First-principles data

r2SCAN+U gives SrNiTi(PO$_{4}$)$_{3}$ (R3) a mean atoms-in-molecules (AIM) charge on Sr of 1.73 e, a mean atoms-in-molecules (AIM) charge on Ni of 1.57 e, a mean atoms-in-molecules (AIM) charge on Ti of 2.50 e, a mean atoms-in-molecules (AIM) charge on P of 3.89 e and a mean atoms-in-molecules (AIM) charge on O of -1.46 e.
r2SCAN+rVV10 predicts that CH5N5O6PbS (P-1) has a mean atoms-in-molecules (AIM) charge on Pb of 1.38 e, a mean atoms-in-molecules (AIM) charge on C of 1.01 e, a mean atoms-in-molecules (AIM) charge on N of -0.24 e, a mean atoms-in-molecules (AIM) charge on H of 0.48 e, a mean atoms-in-molecules (AIM) charge on S of -0.12 e and a mean atoms-in-molecules (AIM) charge on O of -0.58 e.
r2SCAN+rVV10 predicts that SrCa$_{2}$Se$_{3}$ (Immm) has a mean atoms-in-molecules (AIM) charge on Sr of 1.49 e, a mean atoms-in-molecules (AIM) charge on Ca of 1.51 e and a mean atoms-in-molecules (AIM) charge on Se of -1.50 e.
r2SCAN+U gives NaCoMnCl$_{6}$ (C2/c) a mean atoms-in-molecules (AIM) charge on Na of 0.90 e, a mean atoms-in-molecules (AIM) charge on Co of 1.29 e, a mean atoms-in-molecules (AIM) charge on Mn of 1.62 e and a mean atoms-in-molecules (AIM) charge on Cl of -0.63 e.
DFT (r2SCAN) predicts that Ti4GaCN2 (P63/mmc) has a mean atoms-in-molecules (AIM) charge on Ti of 1.64 e, a mean atoms-in-molecules (AIM) charge on Ga of -1.01 e, a mean atoms-in-molecules (AIM) charge on C of -1.90 e and a mean atoms-in-molecules (AIM) charge on N of -1.83 e.
DFT (r2SCAN) predicts that Na$_{4}$HF$_{3}$ (Pm$\bar{3}$m) has a mean atoms-in-molecules (AIM) charge on Na of 0.87 e, a mean atoms-in-molecules (AIM) charge on H of -0.79 e and a mean atoms-in-molecules (AIM) charge on F of -0.90 e.
DFT (r2SCAN) predicts that Zr4NiGe (P4/mcc) has a mean atoms-in-molecules (AIM) charge on Zr of 0.79 e, a mean atoms-in-molecules (AIM) charge on Ni of -1.63 e and a mean atoms-in-molecules (AIM) charge on Ge of -1.55 e.
r2SCAN+rVV10 predicts that Sr$_{2}$AgCl$_{6}$ (P2$_{1}$/c) has a mean atoms-in-molecules (AIM) charge on Ag of 0.80 e, a mean atoms-in-molecules (AIM) charge on Sr of 1.65 e and a mean atoms-in-molecules (AIM) charge on Cl of -0.68 e.
DFT (r2SCAN) gives Mg8In3Sn2 (Cmmm) a mean atoms-in-molecules (AIM) charge on Mg of 1.47 e, a mean atoms-in-molecules (AIM) charge on In of -2.00 e and a mean atoms-in-molecules (AIM) charge on Sn of -2.86 e.
r2SCAN+U predicts that Cr$_{5}$O$_{12}$ (Pbcn) has a mean atoms-in-molecules (AIM) charge on Cr of 2.12 e and a mean atoms-in-molecules (AIM) charge on O of -0.88 e.
DFT (r2SCAN) gives Hf$_{3}$Pd$_{2}$CuZn$_{3}$ (P$\bar{6}$2m) a mean atoms-in-molecules (AIM) charge on Hf of 1.67 e, a mean atoms-in-molecules (AIM) charge on Pd of -1.70 e, a mean atoms-in-molecules (AIM) charge on Cu of -0.75 e and a mean atoms-in-molecules (AIM) charge on Zn of -0.29 e.
DFT (r2SCAN) gives Ca$_{3}$La$_{3}$Si$_{4}$ (Amm2) a mean atoms-in-molecules (AIM) charge on Ca of 1.26 e and a mean atoms-in-molecules (AIM) charge on Si of -1.67 e.
r2SCAN+U+rVV10 gives KBaMnCl$_{5}$ (C2/c) a mean atoms-in-molecules (AIM) charge on K of 0.88 e, a mean atoms-in-molecules (AIM) charge on Ba of 1.62 e, a mean atoms-in-molecules (AIM) charge on Mn of 1.42 e and a mean atoms-in-molecules (AIM) charge on Cl of -0.78 e.
r2SCAN+rVV10 predicts that Bi$_{2}$ZrS$_{5}$ (Cmcm) has a mean atoms-in-molecules (AIM) charge on Bi of 1.45 e, a mean atoms-in-molecules (AIM) charge on Zr of 2.20 e and a mean atoms-in-molecules (AIM) charge on S of -1.02 e.
r2SCAN+U gives BaMn(PO4)ClF (P21/c) a mean atoms-in-molecules (AIM) charge on Ba of 1.70 e, a mean atoms-in-molecules (AIM) charge on Mn of 1.93 e, a mean atoms-in-molecules (AIM) charge on P of 3.90 e, a mean atoms-in-molecules (AIM) charge on O of -1.48 e, a mean atoms-in-molecules (AIM) charge on Cl of -0.77 e and a mean atoms-in-molecules (AIM) charge on F of -0.83 e.
r2SCAN+rVV10 predicts that C$_{6}$H$_{12}$N$_{2}$S$_{2}$ (P2$_{1}$/c) has a mean atoms-in-molecules (AIM) charge on C of 0.19 e, a mean atoms-in-molecules (AIM) charge on H of 0.11 e, a mean atoms-in-molecules (AIM) charge on N of -1.12 e and a mean atoms-in-molecules (AIM) charge on S of -0.12 e.